HSE06 run on Zr2MoN in Immm finished: theoretical electronic band gap = 0.00 eV